{"compound": "the gas-phase reaction CH3CHCCCH2 → CH2CHCCCH2 + H", "method": "PBE0-D3(BJ)", "heat of reaction, ΔH, at 298 K [kJ/mol]": 312.8, "ΔrS(298 K, 1 bar) [J/(mol K)]": 115}
{"compound": "gas-phase reaction Al(CH3CH(CH2)CH3)2(EtCp) → Al(EtCp) + CH3CH(CH3)CH2CH2CH(CH3)CH3", "method": "CCSD(T)//PBE0-D3(BJ)", "remark": "not checked against measurements", "heat of reaction, ΔH, at 298 K [kJ/mol]": 29.5}